Computed values

- MgCdZn2O4 (Pc), temperature: 900, bands: hse06, carriers: electrons, doping: 19: AMSET without the carriers' screening of phonons (r2SCAN's bands fitted to HSE06's, with spin-orbit coupling) S (AMSET, ne = 10¹⁹ cm⁻³, T = 900 K) -269 uV/K, maximum n-type power factor at 900 K (AMSET) 3.2 μW/(cm K²), maximum n-type power factor along the best axis at 900 K (AMSET) 3.2 μW/(cm K²), n-type power factor anisotropy at 900 K (AMSET, best-axis peak over worst-axis value at the same doping) 1.0, peak dimensionless figure of merit for electron carriers at 900 K with an assumed phonon thermal conductivity κph 0.23
- MgCdO2 (Pna21), temperature: 900, bands: hse06, carriers: electrons, doping: 19: AMSET without the carriers' screening of phonons (r2SCAN's bands fitted to HSE06's, with spin-orbit coupling) S (AMSET, ne = 10¹⁹ cm⁻³, T = 900 K) -285 uV/K, maximum n-type power factor at 900 K (AMSET) 2.9 μW/(cm K²), maximum n-type power factor along the best axis at 900 K (AMSET) 3.0 μW/(cm K²), n-type power factor anisotropy at 900 K (AMSET, best-axis peak over worst-axis value at the same doping) 1.0, peak dimensionless figure of merit for electron carriers at 900 K with an assumed phonon thermal conductivity κph 0.21
- Ga2Se2Te (I41md, #109), temperature: 900, bands: hse06, carriers: electrons, doping: 19: AMSET without the carriers' screening of phonons (r2SCAN's bands fitted to HSE06's, with spin-orbit coupling) S (AMSET, ne = 10¹⁹ cm⁻³, T = 900 K) -453 uV/K, maximum n-type power factor at 900 K (AMSET) 17.2 μW/(cm K²), maximum n-type power factor along the best axis at 900 K (AMSET) 17.7 μW/(cm K²), n-type power factor anisotropy at 900 K (AMSET, best-axis peak over worst-axis value at the same doping) 1.1, peak dimensionless figure of merit for electron carriers at 900 K with an assumed phonon thermal conductivity κph 1.03
- CuAlTe2 (I-42d): AMSET without the carriers' screening of phonons (r2SCAN's bands fitted to HSE06's, with spin-orbit coupling) S (AMSET, ne = 10¹⁹ cm⁻³, T = 900 K) -486 uV/K, polar optical phonon scattering rate of electrons in the pure crystal at 900 K 67.7 per ps
- Ba5OS4 (R-3m, #166), temperature: 900, bands: hse06, carriers: electrons, doping: 19: AMSET without the carriers' screening of phonons (r2SCAN's bands fitted to HSE06's, with spin-orbit coupling) S (AMSET, ne = 10¹⁹ cm⁻³, T = 900 K) -446 uV/K, maximum n-type power factor at 900 K (AMSET) 6.5 μW/(cm K²), maximum n-type power factor along the best axis at 900 K (AMSET) 7.1 μW/(cm K²), n-type power factor anisotropy at 900 K (AMSET, best-axis peak over worst-axis value at the same doping) 1.5, peak dimensionless figure of merit for electron carriers at 900 K with an assumed phonon thermal conductivity κph 0.37
- As4Cd2GeSi (I-4, #82): AMSET without the carriers' screening of phonons (r2SCAN's bands fitted to HSE06's, with spin-orbit coupling) S (AMSET, ne = 10¹⁹ cm⁻³, T = 900 K) -161 uV/K, polar optical phonon scattering rate of electrons in the pure crystal at 900 K 21.5 per ps
- Al2O6Sr3 (C2/c, #15), temperature: 900, bands: hse06, carriers: electrons, doping: 19: AMSET without the carriers' screening of phonons (r2SCAN's bands fitted to HSE06's, with spin-orbit coupling) S (AMSET, ne = 10¹⁹ cm⁻³, T = 900 K) -315 uV/K, maximum n-type power factor at 900 K (AMSET) 1.7 μW/(cm K²), maximum n-type power factor along the best axis at 900 K (AMSET) 1.9 μW/(cm K²), n-type power factor anisotropy at 900 K (AMSET, best-axis peak over worst-axis value at the same doping) 1.4, peak dimensionless figure of merit for electron carriers at 900 K with an assumed phonon thermal conductivity κph 0.13
- AlSb (F-43m): AMSET without the carriers' screening of phonons (r2SCAN's bands fitted to HSE06's, with spin-orbit coupling) S (AMSET, ne = 10¹⁹ cm⁻³, T = 900 K) -481 uV/K, polar optical phonon scattering rate of electrons in the pure crystal at 900 K 37.1 per ps